compound	symmetry	system	functional	remark	highest optical phonon frequency at Γ [cm⁻¹]
AgPdH3	P6_3/mmc	on the lattice of KPdH3	GGA-PBEsol	without LO-TO splitting	1405